First-principles data

Q: What does rev-vdW-DF2 give for manganese phosphorus trisulfide (No. 12) (uniaxial strain ∥ [010]: +1.5%, transverse dimensions constant)?
A: The CBM effective mass is 1.81 m0.

Q: What does PBE give for BaPbTi2O6 (No. 25) (remark: doubtful)?
A: The CBM effective mass is 0.70 m0.

Task: estimate the PBEsol result for Mg2Cd4ZnSe7 (No. 160) (uniaxially strained by +3% along [0001]).
Answer: CBM effective mass 0.09 m0

Q: What does PBEsol give for Sn2GeSiO8 (Cmm2)?
A: The CBM effective mass is 0.23 m0.

Q: What does optB88-vdW give for Ga2AlN3 (Immm) (-0.5% uniaxial strain along [001])?
A: The CBM effective mass is 0.29 m0.

Task: estimate the PBEsol result for Tl2CsScF6 (I4/m).
Answer: CBM effective mass 0.53 m0

Task: estimate the PBEsol result for AlScFe2O6 (R3) (remark: doubtful).
Answer: CBM effective mass 2.44 m0

Task: estimate the LDA result for Mo4S3Se4Te (No. 8) (remark: doubtful).
Answer: CBM effective mass 0.64 m0

Q: What does rev-vdW-DF2 give for W4SeTe7 (P3m1) (remark: doubtful)?
A: The CBM effective mass is 0.52 m0.

Q: What does LDA give for trigonal selenium (No. 152) (uniaxial strain ∥ [11-20]: +2%, transverse dimensions constant) (remark: doubtful: it relaxed to a cell whose proportions differ from the given one's by over 8%)?
A: The CBM effective mass is 0.06 m0.

Task: estimate the PBE result for Zr3Si3N8 (P-6).
Answer: CBM effective mass 0.47 m0

Task: estimate the PBEsol result for Sc4InN5 (No. 71) (+1.5% isotropic strain within the (100) plane) (remark: doubtful: the differences between the cells may be largely numerical noise or rounding).
Answer: CBM effective mass 0.29 m0

Task: estimate the r2SCAN result for InSc3N4 (No. 25).
Answer: CBM effective mass 0.78 m0

Task: estimate the r2SCAN result for SnSiC2 (No. 156).
Answer: CBM effective mass 0.40 m0

Task: estimate the PBE result for Li2GaAlO4 (No. 10) (pressure: 7.5 GPa).
Answer: CBM effective mass 0.49 m0

Task: estimate the LDA result for ZrSnS2Se2 (No. 156) (uniaxially strained by +2% along [1-100]) (remark: doubtful: the gap is so narrow that the bands may be inverted).
Answer: CBM effective mass 0.39 m0